Calculated properties

Formula, Space group, Case, Method, Result
In₂Te₅, "C2/m, monoclinic", -, r2SCAN+rVV10, rigidity modulus 13 GPa; tensile modulus 31 GPa
HgAu2GeSeS3, Cm, (010) surface, the study of adsorption in HSE06 (starting from r2SCAN's structures), HSE06 adsorption energy of CO -0.06 eV
HoPd3S4, Pm-3n, (211) surface, r²SCAN, WF 5.04 eV
Rb2CdGeTe4, I-42m, -, HSE06, calculated band gap 1.41 eV
Hf₂GeN, "P6₃/mmc, hexagonal", -, r²SCAN, enthalpy of formation -1.19 eV per atom
InZr₂C MAX phase, -, -, r2SCAN+rVV10, enthalpy of formation -0.85 eV per atom
AuHf₄C₂N, "R3̄m, rhombohedral", -, r²SCAN, bulk elastic modulus 209 GPa
(211) Pd₄LaSi₂ surface, "P4₂/mnm, tetragonal", slab: large, "learned potential, on a structure that it relaxed and DFT didn't", "O adsorption energy from a machine-learned potential (geometry optimized with that potential, not DFT) -1.58 eV"